First-principles data

According to DD-RSH-CAM, a Be-for-Cd substitution in wurtzite CdSe (remark: spin-orbit coupling matters here, and is left out; a charge may not be stable) has a (2+/0) thermodynamic transition level above the valence band edge of 0.06 eV and a (2+/0) thermodynamic transition level below the conduction band edge of 2.05 eV.

According to DD-r²SCAN, a Bi-for-Y substitution in cubic Y2O3 (Y site surrounded by 6 O atoms averaging 2.28 Å away, m_tot(q = -3) = 1 μB, m_tot(q = -4) = 0 μB) (remark: one charge is never the lowest (negative U); it has rearranged away from the named sites; the same atoms are lower as another defect) has a (3−/4−) thermodynamic transition level above the valence band edge of 5.94 eV and a (3−/4−) thermodynamic transition level below the conduction band edge of 0.87 eV.